- CsRbGeBr3Cl (I4mm): HISS (remark: doubtful: the cell and its end members may not have kept one structure) energy relative to the composition-weighted average of CsRbGeBr4 and CsRbGeCl4 in their I4mm forms 13.65 meV per atom
- CsRbGeBr2Cl2 (I4mm): PET-MAD-S 1.6 (machine-learned potential) (remark: doubtful: the cell and its end members may not have kept one structure) energy relative to the composition-weighted average of CsRbGeBr4 and CsRbGeCl4 in their I4mm forms 21.30 meV per atom